At the r2SCAN level, hafnium niobium nickel silicide (HfNbNi<sub>2</sub>Si<sub>4</sub>) [P4mm] (remark: doubtful) shows a total magnetic moment per atom of 0.16 μB per atom.

According to r²SCAN+D3(BJ)-ATM, a free-standing 2D crystal of TeSe<sub>2</sub> has an electron affinity (EA) of 5.06 eV.

According to HSE03, LaCrFeP2 [I-4m2] has a D(E) averaged from about 0.4 eV below to about 0.4 eV above E<sub>F</sub> of 0.342 states/eV per atom, a spin polarization near the Fermi level of 8.60 % and a maximum local spin moment of 2.194 Bohr magnetons.

According to r2SCAN, a neutral molybdenum-site vacancy (8-fold site) in intermetallic V<sub>4</sub>Mo<sub>3</sub>Fe [P4/mmm] (32-atom supercell) (remark: doubtful) has a D(E) averaged from about 0.4 eV below to about 0.4 eV above E<sub>F</sub> of 0.774 states/eV per atom, a spin polarization near the Fermi level of 8.29 %, a net spin magnetic moment per cell of 4.205 Bohr magnetons and a maximum local spin moment of 2.520 Bohr magnetons.